Formula & Space group & Case & Functional & Remark & Result \\
\hline
Al2Ga3La & P-3m1, no. 164 & - & MACE-MPA-0 (machine-learned potential) & - & bulk modulus 64 GPa \\
PoAlGaSe4 & I-4, no. 82 & - & SCAN+rVV10 & - & energy of formation -0.58 eV/atom \\
ScYO4 & Cm, no. 8 & - & r²SCAN+D3(BJ)-ATM & - & mean electronic relative permittivity 4.193; long-wavelength refractive index (mean over directions) 2.048 \\
CoPd7 & Fm-3m & - & GGA-PBEsol & doubtful & net moment 0.58 μB/atom \\
TlYGeCl6 & P312, no. 149 & - & mBEEF & - & calculated smallest direct gap 4.304 eV \\
ZnSiPAs & I212121, no. 24 & - & HSE & - & energy of formation -0.33 eV/atom \\
L12 NiPt3 & - & sheared by +2.25% between the [110] and [001] axes & r²SCAN & - & net moment 0.42 μB/atom \\
PbRhTiLi & F-43m, no. 216 & - & TASK & doubtful & mean electron mass 4.04 m_e \\